Within PBEsol, the (010) surface of NbWMo (Fmm2) (9.1 Å film) is found to have a D(E) averaged from about 0.2 eV below to about 0.2 eV above EF of 0.860 states/eV per atom.
The (0001) surface plane of hexagonal Pt2Si3 (P63/mmc) (18.2 Å thin film) was studied in revPBE+SOC, where its D(E) averaged from about 0.2 eV below to about 0.2 eV above EF equals 0.334 states/eV per atom.
The (100) surface of Ag3Sb (Pmmn) (9.6 Å film) was studied in PBEsol, where its D(E) averaged from about 0.2 eV below to about 0.2 eV above EF equals 0.229 states/eV per atom.
Within r2SCAN, the (001) surface of CrSi (P213) (11.4 Å film) (remark: doubtful) is found to have a D(E) averaged from about 0.2 eV below to about 0.2 eV above EF of 0.940 states/eV per atom.
hcp Ag (P63/mmc) was studied in PBE, where its D(E) averaged from about 0.2 eV below to about 0.2 eV above EF equals 0.287 states/eV per atom.
Within PBEsol, orthorhombic Au2Ag (Immm) is found to have a D(E) averaged from about 0.2 eV below to about 0.2 eV above EF of 0.273 states/eV per atom and a mean Fermi speed of 11.63 10⁵ m/s.
Within PBE, the (001) surface plane of rocksalt zirconium nitride (Fm-3m) (9.2 Å thin film) is found to have a D(E) averaged from about 0.2 eV below to about 0.2 eV above EF of 0.447 states/eV per atom.
Within PBE+D3(BJ), a 2D slab of monoclinic HfSnSe4 (P2/m) (2-layer slab) is found to have a D(E) averaged from about 0.2 eV below to about 0.2 eV above EF of 0.223 states/eV per atom.
Within r2SCAN, the (100) surface plane of tetragonal Ag2NiSn (P4/nmm) (4.2 Å thin film) (remark: doubtful) is found to have a D(E) averaged from about 0.2 eV below to about 0.2 eV above EF of 0.675 states/eV per atom.
Within PBE, the (11-20) surface plane of hexagonal HfNbC2 (P-6m2) (9.6 Å thin film) is found to have a D(E) averaged from about 0.2 eV below to about 0.2 eV above EF of 0.621 states/eV per atom.
Within PBE, the (110) surface plane of B2 PdCu (6.3 Å thin film) (remark: doubtful) is found to have a D(E) averaged from about 0.2 eV below to about 0.2 eV above EF of 0.713 states/eV per atom.
A film with its surfaces parallel to the (100) planes of CoCuAl (about 7 Å thick, with titanium in place of the outermost aluminum) was studied in PBE, where its D(E) averaged from about 0.2 eV below to about 0.2 eV above EF equals 0.799 states/eV per atom, its near-EF spin polarization equals -27.14 % and its maximum atom-resolved spin moment equals 1.229 μB.
The (110) surface plane of orthorhombic TiVGe4 (F222) (6.4 Å thin film) was studied in PBEsol, where its D(E) averaged from about 0.2 eV below to about 0.2 eV above EF equals 0.601 states/eV per atom.
Within PBE+SOC, the (001) surface plane of palladium (7.8 Å thin film) is found to have a D(E) averaged from about 0.2 eV below to about 0.2 eV above EF of 2.032 states/eV per atom.
Within PBEsol, the (10-10) surface plane of rhombohedral HfTaC2 (R-3m) (3.7 Å thin film) is found to have a D(E) averaged from about 0.2 eV below to about 0.2 eV above EF of 0.338 states/eV per atom.
The (110) surface plane of B2 HfCo (8.8 Å thin film) was studied in PBEsol (remark: not the ground state), where its D(E) averaged from about 0.2 eV below to about 0.2 eV above EF equals 0.681 states/eV per atom and its maximum atom-resolved spin moment equals 0.000 μB.